DFT results

| formula | system | functional | remark | result |
|---|---|---|---|---|
| Ru (0001), bare | reaction HfCpCl3 → Hf(C5H5)Cl2* + Cl* (HfCpCl3 = trichloro(cyclopentadienyl)hafnium) at a full inhibitor layer of bis(dimethylamino)dimethylsilane (bound by SiMe2(NMe2)2 → SiC6H17N2* + ½ H2; 1.9 per nm²), cell footprint 1.57 nm², gas pressure set to 10 Pa | transition-state theory on r2SCAN+rVV10 | not checked against measurements; from a constrained structure, not a true saddle; the inhibitors move aside, over an unknown barrier; the top may be a constrained point on the way into the layer; with estimated vibrations | log10 k_fwd (k_fwd in s⁻¹, adsorbed reactant) at 250 °C 1.8 |
| a-HfO2 (6.7 OH/nm²) | reaction GaCl3 → GaCl2* + Cl* at a full inhibitor layer of aniline (bound by aniline + OH* → C6H6N* + H2O; 4.2 per nm²), cell footprint 1.19 nm², gas pressure set to 10 Pa | transition-state theory on rev-vdW-DF2//r2SCAN+rVV10 | not checked against measurements; from a constrained structure, not a true saddle; one patch of a glass that a learned potential made; the constraint may raise the top; with estimated vibrations | log10 k_fwd (k_fwd in s⁻¹, adsorbed reactant) at 250 °C 0.9 |
| clean TiN(100) | reaction [C2H6N]* + RuCpEt(CO)2 → [C2H6N]Ru(C5H5)Et(CO)* + CO (RuCpEt(CO)2 = dicarbonyl(cyclopentadienyl)(ethyl)ruthenium) at a full inhibitor layer of bis(dimethylamino)dimethylsilane (bound by SiMe2(NMe2)2 → SiC4H12N* + C2H6N*; 1.1 per nm²), cell footprint 1.78 nm², gas pressure set to 10 Pa | transition-state theory on optB88-vdW//r2SCAN+rVV10 | not checked against measurements; an unconfirmed saddle; its electronic state is in doubt; with estimated vibrations | log10 k_fwd (k_fwd in s⁻¹, adsorbed reactant) at 250 °C -11.0 |
| Cu (111), bare | reaction Ru(EtCp)2 → Ru(EtCp)* + EtCp* (Ru(EtCp)2 = bis(ethylcyclopentadienyl)ruthenium) at a full inhibitor layer of 1,2-ethanedithiol (bound by ethanedithiol → C2H5S2* + ½ H2; 6.1 per nm²), cell footprint 1.48 nm², gas pressure set to 10 Pa | transition-state theory on optB88-vdW//r2SCAN+rVV10 | not checked against measurements; a surface atom is drawn up, over an unknown barrier; from a constrained structure, not a true saddle; with estimated vibrations | log10 k_fwd (k_fwd in s⁻¹, adsorbed reactant) at 250 °C -10.7 |
| W (110), bare | reaction TaCl5 → TaCl4* + Cl* at a full inhibitor layer of aniline (bound by aniline → C6H6N* + ½ H2; 2.7 per nm²), cell footprint 1.48 nm², gas pressure set to 10 Pa | transition-state theory on rev-vdW-DF2//r2SCAN+rVV10 | not checked against measurements; an unconfirmed saddle; with estimated vibrations | log10 k_fwd (k_fwd in s⁻¹, adsorbed reactant) at 400 °C 12.3 |
| methylated a-SiO2 (SiOCH model) with 2.8 Si-CH3 and 1.4 OH per nm² | reaction O-[C3H9Si]* + Ni(dmap)2 → O-Ni(dmap)* + [C3H9Si]dmap (Ni(dmap)2 = bis(1-dimethylamino-2-propoxo)nickel) at a full inhibitor layer of (dimethylamino)trimethylsilane (bound by SiMe3(NMe2) + H* → SiC3H9* + C2H7N; 0.7 per nm²), cell footprint 1.45 nm², gas pressure set to 10 Pa | transition-state theory on rev-vdW-DF2//r2SCAN+rVV10 | not checked against measurements; an unconfirmed saddle; one patch of a glass that a learned potential made; the slab may have a lower form; with estimated vibrations | log10 k_fwd (k_fwd in s⁻¹, adsorbed reactant) at 250 °C -8.1 |
| amorphous Al2O3 with 7.2 OH per nm² | reaction Mo(CO)6 → Mo(CO)5* + CO at a full inhibitor layer of trimethoxy(phenyl)silane (bound by SiPh(OMe)3 + H* → SiC8H11O2* + CH4O; 1.8 per nm²), 1.11 nm² cell, gas at 10 Pa | transition-state theory on rev-vdW-DF2//r2SCAN+rVV10 | not checked against measurements; one patch of a glass that a learned potential made; the slab has a lower form; with estimated vibrations | log10 k_fwd (k_fwd in s⁻¹, adsorbed reactant) at 250 °C -6.1 |